Computed values

## hafnium telluride (Hf2Te) (C2/m), (100)-oriented surface, 22.6 Å thick
PET-OMAD-S (machine-learned potential) results
surface energy: 0.84 J/m2

## Sc3BC3 (P4/mmm), (110) surface, 4.7 Å film
SevenNet-l3i5 (machine-learned potential) results
surface energy: 1.09 J/m2

## CdHg2Zn2S5 (R3m)
PET-OMat-S (machine-learned potential) results
remark: without LO-TO splitting
top optical phonon: 316 cm-1

## Y6Ge2SbSe3 (P-1), neutral antisite Sb on the Se sublattice (site 1 of 2), 36-atom supercell, elemental reference states
PET-MAD-S 1.6 (machine-learned potential) results
defect formation energy: 1.74 eV

## W5RuPt4 (P4/mmm)
vdW-DF3-opt1 results
remark: doubtful: it includes the strain energy of another functional's geometry
energy of formation: -0.17 eV/atom

## lanthanum zirconium oxide (La2ZrO5) (Cmcm), Y substituting for La, 1 in every 8 substituted
HSE06 hybrid DFT results
substitution energy: -0.36 eV

## rubidium thallium cadmium selenide (RbTlCdSe2) (C2/m), (010)-oriented surface, 6.6 Å thick
HSE06 hybrid DFT results
electron affinity: 2.15 eV

## Sc-Pt-Zn-Ga compound ScPt2Zn2Ga2 (R-3m)
r2SCAN-L results
density of states within about 0.2 eV of the Fermi level: 0.460 states/eV per atom

## Sc-Ir-Zn compound Sc5IrZn4 (P4/mmm)
MACE-MPA-0 (machine-learned potential) results
remark: without LO-TO splitting
top optical phonon: 220 cm-1

## yttrium scandium oxide (YScO3) (Pnma), Cd substituting for Sc, 1 in every 8 substituted
DFT (PBEsol) results
net spin moment of the cell: 1 μB
largest spin moment on one atom: 0.147 μB

## Cu2Cr3TaS8 (R-3m)
DFT (PBEsol) results
remark: not the ground state
density of states within about 0.4 eV of the Fermi level: 0.315 states/eV per atom
spin polarisation near the Fermi level: 23.13 %
largest spin moment on one atom: 2.580 μB

## manganese gallium germanide (Mn2Ga2Ge) (P-3m1), (10-10)-oriented surface, 10.6 Å thick
DFT (PBEsol) results
mean distance to the nearest neighbour: 2.431 Å
distance between the film's outermost nuclei: 9.330 Å
shortest distance between two atoms: 2.394 Å

## Hf2TiPd2Ni2Sb4 (P1), Cu substituting for Ni (site 1 of 2), 1 in every 6 substituted
HSE06 hybrid DFT results
density of states within about 0.4 eV of the Fermi level: 0.274 states/eV per atom

## ScPd2In7 (I4/mmm)
DFT (PBEsol) results
elastic constant C33: 123.6 GPa
elastic constant C44: 32.32 GPa
Poisson's ratio (Hill average): 0.325
longitudinal speed of sound in a polycrystal: 3.879 km/s
transverse speed of sound in a polycrystal: 1.976 km/s
elastic Debye temperature: 236.5 K

## silver indium hafnium sulfide (AgInHfS3) (Cmcm), (010)-oriented surface, 15.0 Å thick
PET-OMat-S (machine-learned potential) results
surface energy: 0.18 J/m2

## Mg2Sc6CO (Fm-3m), Cd substituting for Mg, 1 in every 6 substituted
DFT-LDA results
remark: doubtful: it includes the strain energy of another functional's geometry
substitution energy: -1.10 eV

## hafnium germanide (Hf3Ge2) (P4/mbm), Na substituting for Hf (4-fold site), 1 in every 18 substituted
PET-OMAD-S (machine-learned potential) results
substitution energy: 2.16 eV

## rhombohedral Sb (R-3m), Au substituting for Sb, 1 in 32
PET-OMat-S (machine-learned potential) results
substitution energy: 0.35 eV

## mercury zinc telluride (HgZn3Te4) (Pm), neutral Te vacancy (site 3 of 4), 32-atom supercell
HSE06 hybrid DFT results
calculated widest gap near the Fermi level: 1.645 eV
calculated gap between filled and empty levels: 1.645 eV

## francium titanium selenide (Fr4TiSe4) (I-42m), neutral Ti vacancy, 36-atom supercell
DFT (PBEsol) results
net spin moment of the cell: 4 μB
largest spin moment on one atom: 0.766 μB

## titanium platinum silicide (Ti3Pt4Si4) (Immm)
SCAN+rVV10 results
volume: 14.7 Å³/atom

## Na5Cl4Br (C2/m), (110)-oriented surface, 3.8 Å thick
HISS results
electron affinity: 1.99 eV

## Mg-Zr compound Mg5Zr4 (I4/mmm), (100)-oriented surface, 9.8 Å thick
rMS-RPBEl results
work function: 3.13 eV

## AgAl7 (Fm-3m)
DFT-LDA results
density of states within about 0.4 eV of the Fermi level: 0.366 states/eV per atom

## strontium palladium silver silicide (SrPdAgSi2) (I-4m2), (100)-oriented surface, 8.7 Å thick
vdW-DF3-opt2 results
density of states within about 0.2 eV of the Fermi level: 0.558 states/eV per atom

## Sc-Ti-Al compound ScTiAl6 (P4/mmm), neutral antisite Sc on the Al sublattice (next to 8 Al and 4 Ti), 32-atom supercell, elemental reference states
TM results
remark: doubtful: it includes the strain energy of another functional's geometry
defect formation energy: 0.46 eV

## Ta2W2MoS10, neutral S vacancy (next to 1 Ta and 2 W) in a sheet, 30-atom cell
HISS results
calculated widest gap near the Fermi level: 1.041 eV
calculated gap between filled and empty levels: 0.337 eV

## hafnium zirconium titanium nitride (HfZr2Ti2N5) (I4mm), neutral Ti vacancy (site 1 of 2), 50-atom supercell, elemental reference states
r2SCAN meta-GGA results
remark: doubtful
defect formation energy: 1.92 eV

## barium strontium gold arsenide (BaSrAu2As2) (I-4m2)
r2SCAN meta-GGA results
calculated band gap: 0.00 eV

## Fe-Co-Ni compound Fe2Co2Ni (R3m), (11-20)-oriented surface, 3.7 Å thick
HSE06 hybrid DFT results
net moment: 2.20 μB/atom

## AuCuSeS3 (P21/m), Ga substituting for Se, 12.5% Ga-doped
r2SCAN meta-GGA results
remark: doubtful: the moment doesn't fit the electron count, so bands are partly filled on this k-mesh
net spin moment of the cell: 0.500 μB
largest spin moment on one atom: 0.069 μB

## HfTi2SiO8 (Imm2)
r2SCAN meta-GGA results
mean electron mass: 1.92 m_e